Q: What does HSE06@PBE give for rhombohedral RbKSn$_2$O$_3$ (#166)?
A: The calculated minimum direct band gap is 1.625 eV.

Task: estimate the DFT (LDA) result for TiVGe4 (F222) (+1% uniaxial strain along [010]).
Answer: calculated energy gap 0.00 eV

Q: What does DFT-HSE06 give for FeSe (Cmme) (+2.4% biaxial strain in the (001) plane)?
A: The total magnetic moment per atom is 0.00 μB/atom.

Q: What does rigid-ion Morse (force field) give for Mg4TiSnO8 (F-43m)?
A: The bulk modulus K is 151 GPa.

Task: estimate the SevenNet-l3i5 (machine-learned potential) result for NiCoPt6 (P4mm) (remark: not the ground state).
Answer: bulk modulus K 238 GPa

Task: estimate the DFT-PBE result for trigonal Sc$_5$AlN$_6$ (#157) (on the lattice of Ga5AlN6).
Answer: lowest q = 0 optical phonon frequency ν$_{opt}$ (minus sign if imaginary) 140.2 cm⁻¹, average ε$_∞$ 6.429, static refractive index n(0) averaged over directions 2.536 and birefringence Δn (n$_e$ − n$_o$) 0.039

Q: What does DFT-PBEsol give for orthorhombic Li$_3$SbO$_4$ (lithium orthoantimonate) (#31)?
A: The calculated energy gap is 2.80 eV.

Q: What does rev-vdW-DF2 give for Cr2OTeBr2 (Pmm2)?
A: The total magnetic moment per atom is 1.06 μB/atom.